[RPBE//rev-vdW-DF2] reaction Mo((CH3)3CN)2(N(CH3)2)(NH3)* → Mo((CH3)3CN)2(N(CH3)2)* + NH3* on Mo/N-terminated β-Mo2N(001) (remark: this method puts whole depositions too far uphill; the program warned about an electronic state): ΔrE for separately adsorbed species = -0.83 eV
[r²SCAN+rVV10//rev-vdW-DF2] CH₃NH₂(ads) → CH₃(ads) + NH₂(ads) on Rh(111) (remark: not checked against measurements; the slab's lower magnetic state isn't used): ΔrE for separately adsorbed species = -0.01 eV
[r²SCAN+rVV10//rev-vdW-DF2] HCl* dissociation to Cl* and H* on the Al/Sc-terminated Al₃Sc(111) surface (remark: not checked against measurements): ΔrE for separately adsorbed species = -1.91 eV
[RPBE//rev-vdW-DF2] elementary step CH_ads → C_ads + H_ads at the Si-terminated TaSi₂(101̄2) surface (remark: not checked against measurements; the surface itself rearranges): ΔrE for separately adsorbed species = 0.93 eV
[optB88-vdW//rev-vdW-DF2] the reaction WI2* → WI* + I* on Si-terminated tetragonal WSi2(112) (remark: this method puts whole depositions too far uphill): ΔrE for separately adsorbed species = -0.12 eV
[optB88-vdW//r²SCAN+rVV10] a-Si₃N₄ with an areal density of 4.3 per nm² for NH₂ and 4.3 per nm² for NH, reaction Ru(tmm)(CO)3 → Ru(tmm)(CO)2* + CO (Ru(tmm)(CO)3 = tricarbonyl(trimethylenemethane)ruthenium) at a full inhibitor layer of trichloro(propyl)silane (bound by Si(nPr)Cl3 + H* → SiC3H7Cl2* + HCl; 2.6 per nm²), A = 1.16 nm² per cell (remark: not checked against measurements; its edge-sharing tetrahedra may be unusually reactive; one patch of a glass that a learned potential made; the slab has a lower form): adsorbed-product state energy with respect to the isolated reactants = 0.95 eV, overall reaction energy, separated reactants to separated products = 1.18 eV
[optB88-vdW//rev-vdW-DF2] the reaction CCCC* → CCC* + C* on Al-terminated Al3Ta(110) (remark: not checked against measurements): ΔrE for separately adsorbed species = -0.59 eV
[optB88-vdW//rev-vdW-DF2] step Al(N(CH₃)₂)Cl₂* → AlCl₂* + N(CH₃)₂* on the Al/Co-terminated CoAl(110) surface (remark: this method puts whole depositions too far uphill): ΔrE for separately adsorbed species = 0.35 eV
[r²SCAN+rVV10//rev-vdW-DF2] H atom transfer from adsorbed CH₃NH to the Si-terminated (112) surface of tetragonal MoSi₂, leaving CH₃N* (remark: not checked against measurements): ΔrE for separately adsorbed species = -0.15 eV
[optB88-vdW//r²SCAN+rVV10] bare C54-TiSi₂(001) slab, reaction [C5H7O2]* + Hf(NMe2)4 → NMe2* + [C5H7O2]Hf(NMe2)3* (Hf(NMe2)4 = tetrakis(dimethylamido)hafnium) at a full inhibitor layer of acetylacetone (enol) (bound by Hacac → C5H7O2* + H*; 2.6 per nm²), A = 1.57 nm² per cell (remark: not checked against measurements; other bonds change too; the slab has a lower form): adsorbed-product state energy with respect to the isolated reactants = 0.17 eV
[rev-vdW-DF2//r²SCAN+rVV10] bare TiN(100) surface, reaction hexyne → C6H9* + H* (by C-H scission, on the surface's metal atoms; hexyne = 3-hexyne), A = 1.16 nm² per cell (remark: not checked against measurements): reaction energy to the adsorbed products relative to the separated reactants (annealed surface) = -0.46 eV
[PBE0-D3(BJ) on r²SCAN+rVV10 geometries] glassy SiO_x at x = 1.75 (Si₄₀O₇₀ structural model), reaction Si-O + H2O → Si-OH + H-O of one molecule with one Si-O bond, representative scissile bond of 1.63 Å, attacked Si center 4-fold coordinated by O, departing O 2-fold by Si with a bond angle of 139° (remark: the same calculation in r2SCAN+rVV10 missed its lab check on reaction energies; the glass is a bond-switching model; other bonds change too): energy of reaction from the separated gas molecule and glass, negative when energetically favored = 0.73 eV
[HSE06-D3(BJ)//r²SCAN+rVV10] low-cristobalite SiO₂(101) carrying 4.9 surface-bound OCH₃ species per nm², reaction OMe* + SiMe3(NMe2) → NMe2* + SiMe3(OMe) (SiMe3(NMe2) = (dimethylamino)trimethylsilane), A = 1.63 nm² per cell (remark: not checked against measurements): adsorbed-product state energy with respect to the isolated reactants = -0.43 eV, overall reaction energy, separated reactants to separated products = 0.00 eV, energy of desorption of the volatile product = 0.43 eV
[r²SCAN+rVV10//rev-vdW-DF2] bond cleavage in TaCl₃* yielding TaCl₂* + Cl* on ε-TaN(101̄1) terminated by N atoms (remark: this method puts whole depositions too far uphill): ΔrE for separately adsorbed species = -0.54 eV
[rev-vdW-DF2] reaction Ir(MeCp)(chd)* + H* → Ir(chd)* + MeCpH* on Ir(211), MeCpH: 1-methylcyclopentadiene, chd: 1,3-cyclohexadiene (remark: this method puts whole depositions too far uphill): ΔrE for separately adsorbed species = -1.07 eV
[rev-vdW-DF2//r²SCAN+rVV10] otherwise H-passivated Si(001)-2×1 surface, reaction Si2H6(g) → SiH3* + SiH3* (dissociative adsorption; SiH3 goes to the Si atom and SiH3 to the Sn atom) at the two atoms of one dimer (bare Si and bare Sn), A = 2.36 nm² per surface cell (remark: not checked against measurements; one fragment hasn't reached its own site; other bonds change too): reaction energy relative to the separated reactants = -0.44 eV